Calculated properties

K2HTiF7 [P2_1/m, monoclinic], Bi_{Ti}, 1 of 4 replaced / hybrid DFT (HSE06) / energy of substitution 8.46 eV